Q: What does r²SCAN+rVV10 give for Sr2NI(10-14) [R-3m] on RbHoSe2(10-14) [R-3m]?
A: The work of separation W_sep is 1.01 J/m2, the closest atomic contact across the interface is 2.34 angstrom and the interface dipole potential is -1.55 eV.

Task: estimate the r²SCAN+rVV10 result for the Nb(110)/HfO2(210) (polar orthorhombic hafnia type) interface.
Answer: vertical distance across the interface 1.49 angstrom

Task: estimate the r²SCAN with HSE06 band edges result for Cd2SeTe(110) contacted by TaSi2 (remark: this method failed a lab check: a barrier's change between two contacts on one III–V crystal; this method failed a lab check: a barrier's change between two nitrides or other such compounds on Si or Ge).
Answer: Schottky barrier Φ_n 0.29 eV and Schottky barrier Φ_p 0.80 eV

Q: What does r²SCAN give for Se substituting for Ge or Si at the Si/Si0.75Ge0.25(001) interface (1.66×10¹⁴ per cm²) (remark: the alloy is an ordered stand-in)?
A: The site energy when replacing silicon in the interior of Si0.75Ge0.25, with the main interface site taken as zero is 0.09 eV, the site energy when replacing germanium in the interior of Si0.75Ge0.25, with the main interface site taken as zero is 0.00 eV, the substitutional impurity energy on the germanium site in the sixth atomic plane of Si0.75Ge0.25, referenced to the principal interface site is 0.00 eV, the energy difference (Ge site in the 3rd atomic plane of Si0.75Ge0.25 minus main interface site) is 0.00 eV, the E(Ge site, 2nd Si0.75Ge0.25 atomic layer) − E(main interface site) is 0.00 eV and the E(Si site, 1st atomic layer of Si0.75Ge0.25) − E(main interface site) is 0.05 eV.

Q: What does HSE06 + spin-orbit coupling give for the AlP/Ga0.875Al0.125P heterojunction (substrate: AlP(001))?
A: The barrier height for electrons going from AlP to Ga0.875Al0.125P is 0.484 eV, the barrier height for holes going from AlP to Ga0.875Al0.125P is -0.553 eV, the computed bandgap of AlP is 2.250 eV and the computed bandgap of Ga0.875Al0.125P is 2.181 eV.

Q: What does r²SCAN+rVV10 give for Im-3m Mo(110) on C2/c Ta2O5(110)?
A: The closest atomic contact across the interface is 2.21 angstrom and the interface dipole potential is 0.93 eV.

Task: estimate the r²SCAN+rVV10 with HSE06 band edges result for Im-3m Na(110) on P42/mnm MgF2(110) (remark: this method failed a lab check: a barrier's change between two metals on one substrate).
Answer: Schottky barrier Φ_n 1.50 eV and Schottky barrier Φ_p 8.13 eV

Task: estimate the a dielectric-dependent hybrid + spin-orbit coupling result for the Ca0.5Ba0.5SnO3/SrHfO3 heterojunction (substrate: PrScO3(001)).
Answer: barrier height for holes going from Ca0.5Ba0.5SnO3 to SrHfO3 -0.261 eV, computed bandgap of Ca0.5Ba0.5SnO3 4.037 eV and computed bandgap of SrHfO3 6.371 eV

Task: estimate the r²SCAN result for CuZr on amorphous HfO2 (remark: a learned potential made the glass; this method failed a lab check: effective work function on HfO₂).
Answer: effective work function (EWF) 3.563 eV

Task: estimate the r²SCAN+rVV10 result for the Cu3Au(111)/litharge-type SnO(001) interface.
Answer: vertical distance across the interface 2.34 angstrom

Task: estimate the HSE06 with r²SCAN's spin-orbit shift result for antimonene on MoS2.
Answer: computed bandgap of MoS2 2.074 eV and computed bandgap of antimonene 1.466 eV

Task: estimate the HSE result for Ge in place of Si at the interface of Ti5Si3(10-11) on Si(001) (1.69×10¹⁴ per cm²) (remark: the contact is strongly strained; an idealized interface; the same calculation in r2SCAN failed its lab check).
Answer: solute segregation energy ΔE_seg referenced to a bulk-like site in Si -0.04 eV, dopant energy at the interface relative to that in bulk Ti5Si3 -0.20 eV and impurity energy in bulk Ti5Si3 relative to bulk silicon 0.16 eV